DFT results

Bi2IO4Yb [P4/mmm], neutral Bi vacancy (VBi), supercell size: 32 atoms, reference: pure elements
functional: LAK
remark: doubtful: it includes the strain energy of another functional's geometry
energy of formation: 7.97 eV

HgMg2Te5Zn2 [Imm2], neutral Te vacancy (VTe) (next to 2 Hg and 2 Zn), supercell size: 30 atoms, reference: pure elements
functional: PET-OMAD-S (machine-learned potential)
energy of formation: 1.74 eV

AlLa2Pd3Zn4 [P-4m2], neutral La-on-Pd antisite (LaPd) (8-fold site), supercell size: 30 atoms, reference: pure elements
functional: PET-OMat-S (machine-learned potential)
energy of formation: 2.03 eV

SnGe13 [Cm], neutral Ge vacancy (site 3 of 13), 42-atom cell, Ge-rich
functional: LDA
remark: doubtful: it includes the strain energy of another functional's geometry
energy of formation: 2.75 eV